According to rev-vdW-DF2, two WSSe layers stacked halfway between AbA BcB and AbA CaC, the top one Se-W-S and the bottom one S-W-Se from below (at 2 GPa vertical pressure, sites listed from the bottom up, capitals for anions) (remark: not checked against measurements; sensitive to the choice of valence shells) has an energy (enthalpy) relative to AbA BcB stacking of 26.35 meV per unit cell and an interlayer spacing between the facing atomic planes of 3.129 Å.

At the rev-vdW-DF2 level, two MoSSe layers stacked halfway between AbA BcB and AbA CaC, the top one S-Mo-Se and the bottom one Se-Mo-S from below (at 8 GPa vertical pressure, sites listed from the bottom up, capitals for anions) (remark: not checked against measurements; sensitive to the choice of valence shells) shows an energy (enthalpy) relative to AbA BcB stacking of 62.12 meV per unit cell and an interlayer spacing between the facing atomic planes of 2.587 Å.